DFT results

- triclinic Cu₈Ga₇MoO₁₆ (P1, triclinic): r2SCANh formation energy -1.32 eV/atom
- tetragonal Ag₂HgSnTe₄ (I4̄2m, tetragonal): r2SCAN+rVV10 volume 33.3 Å³/atom
- monoclinic Ba₃SnO₄ (P2₁/c, monoclinic): r2SCAN formation energy -2.47 eV/atom
- triclinic Mn₆Ga₂₉(011̄) (P1̄, triclinic): r2SCAN (remark: on the first side of (01−1), O next to Mn, H to Ga and Mn) barrier to splitting adsorbed H2O in r2SCAN 0.87 eV, barrier to splitting gaseous H2O in r2SCAN 0.41 eV, transition-state energy for splitting H2O in r2SCAN 0.413 eV
- rhombohedral Ba₂MgCu₂(0001) (R3̄m, rhombohedral): r2SCAN (remark: on (0001), C next to Ba, H to Ba and Cu) barrier to splitting gaseous CH4 in r2SCAN 1.124 eV, energy of CH4's fragments side by side in r2SCAN -0.05 eV, transition-state energy for splitting CH4 in r2SCAN 1.12 eV
- hexagonal Zr₂N₂Se (P6₃/mmc, hexagonal): HSE06 theoretical band gap 1.16 eV
- orthorhombic CeHf₂N₄ (Pnma, orthorhombic): r2SCAN+rVV10 volume 12.7 Å³/atom
- wurtzite-stannite Cu2CdGeS4 (Pmn21), (010) surface: r2SCAN+rVV10 semilocal ionisation energy 5.21 eV, semilocal electron affinity 4.38 eV
- orthorhombic LaTaON₂ (Fmmm, orthorhombic): r2SCAN+rVV10 magnetic moment 0.00 μB/atom
- rhombohedral CuSbP₂Te₆ (R3̄, rhombohedral): r2SCAN+rVV10 formation energy 0.06 eV/atom
- KAgSe (P4/nmm): r2SCAN+rVV10 magnetic moment 0.00 μB/atom
- orthorhombic RbAsO₂ (Pbcm, orthorhombic): r2SCAN density 4.01 g/cm³, energy above competing phases -38 meV/atom, cohesive energy 3.94 eV/atom
- monoclinic TiTe₃(103̄) (P2₁/m, monoclinic): r2SCAN+rVV10 (remark: perhaps lowered by a distortion) surface energy 0.26 J/m2
- orthorhombic La₂SiP(010) (Cmcm, orthorhombic): the study of adsorption in HSE06 (starting from r2SCAN's structures) adsorption energy of O by HSE06 -1.59 eV, adsorption energy of S by HSE06 -2.55 eV, adsorption energy of O less that of S by HSE06 0.963 eV
- monoclinic Pr₂Pt₆Ga (C2/m, monoclinic): r2SCAN shear modulus 52 GPa, Young's modulus 140 GPa
- langasite-type Ca₃Ga₃NbSi₂O₁₄(202̄1): r2SCAN surface energy 1.20 J/m2
- InHf3N2 (P63/mmc), (10-11) surface: LDA surface energy 1.97 J/m2
- triclinic Cu₇MnCr₈O₃₂ (P1̄, triclinic): r2SCAN+U, from the elastic constants longitudinal sound speed of a polycrystal 5.67 km/s, shear sound speed of a polycrystal 3.07 km/s, Debye temperature from the elastic constants 438 K
- orthorhombic Y₂ZnGe₃ (Pnma, orthorhombic): r2SCAN formation energy -0.73 eV/atom
- monoclinic Ta₂PtTe₇ (C2/m, monoclinic): r2SCAN+D4 magnetic moment 0.00 μB/atom
- trigonal ordered Li₂Zr₀.₅Ti₀.₅N₂ (P3̄m1, trigonal): r2SCAN formation energy -1.24 eV/atom
- ZrCoCu (Imma): r2SCAN largest atomic moment 1.49 μB, magnetisation 0.00 T, size of the spin polarisation at Fermi level 0.00 %, lead of parallel spins over the best other order -17 meV per magnetic atom
- tetragonal IrGa₃ (P4₂/mnm, tetragonal): HSE06 theoretical least direct gap 0.33 eV
- SrPbTi2O6 (Amm2): an optimally tuned hybrid (PBE-based) tuned share of exact exchange at short range 19.5 %, spread of the Wannier function that it's tuned on 2.30 Å²